DFT results

Crystal	Symmetry	System	Theory	Remark	Result
Mg4Pt2GaSi	P-6m2	(11-20) surface, 8.6 Å film	r2SCAN+SOC	doubtful: it includes the strain energy of another functional's geometry	specific surface energy 1.2 J/m2
Ti3Pd7 (100)	No. 12	thickness t = 13.7 Å	r2SCAN+SOC	-	computed E_gap 0.0 eV
CaMg8Pd4	No. 12	-	HSE06	-	mean density of states in a window of roughly ±0.4 eV centred on E_F 0.365 states/eV per atom
La2InGe	No. 38	-	r2SCAN	-	enthalpy of formation -0.8 eV/atom
SrInP (100)	No. 62	thickness t = 11.1 Å	HSE06	-	computed E_gap 0.0 eV
Sr2FeNiO6	No. 225	-	HSE06	-	largest local magnetic moment (spin contribution) 3.319 μ_B
MoCo5PtAl	No. 38	-	PBEsol	-	mean density of states in a window of roughly ±0.4 eV centred on E_F 1.218 states/eV per atom; degree of spin polarisation around E_F -24.96 %; largest local magnetic moment (spin contribution) 0.838 μ_B
Mg11AuZn2Ga2	No. 1	two widely spaced dopants	LDA	-	mean density of states in a window of roughly ±0.4 eV centred on E_F 0.376 states/eV per atom
Zn3CdHg4Te8	Cm	-	PBEsol	-	cell volume per atom 32 Å3/atom
V2GaC	No. 194	Al_Ga, 1 out of 8	r2SCAN	-	energy of substitution 0.0 eV
TaMo (010)	No. 12	thickness t = 6.8 Å	r2SCAN	-	⟨d_NN⟩ 2.701 Å; film thickness t from the outermost nuclear positions 4.501 Å; shortest interatomic distance 2.653 Å
LaRhP	No. 109	Ba_La, 1 out of 10	BEEF-vdW	doubtful: it includes the strain energy of another functional's geometry	energy of substitution 1.5 eV